First-principles data

Compound  Space group  Method  EFG tensor eigenvalue V_zz for Ca [×10²¹ V/m²]  η_Q(Ca)  Ca NQCC (absolute value) [MHz]  max. NQR freq. (Ca) [MHz]  EFG tensor eigenvalue V_zz for Si [×10²¹ V/m²]  η_Q(Si)
CaIrSi₂  Cmcm, orthorhombic  r²SCAN  -3.33  0.75  3.29  0.663  3.83  0.28